Formula; Method; Remark; Reaction energy (each species adsorbed separately) [eV]
the reaction SiFCH3* → SiCH3* + F* on Ru(0001); optB88-vdW//rev-vdW-DF2; not checked against measurements; 0.52